Task: estimate the r2SCAN, harmonic result for ScTi₂N₃ [#12] (element: Ti).
Answer: single-axis r.m.s. atomic displacement √⟨u²⟩ of Ti at T = 298 K (r2SCAN meta-GGA) 0.059 angstrom